At the PBEsol level, In4Al2B2Sb3As5 (space group Amm2) (remark: doubtful: it includes the strain energy of another functional's geometry) shows a mixing energy relative to In₂AlBSb₄ and In₂AlBAs₄ in the Pmm2 structure of 1.829 meV per atom.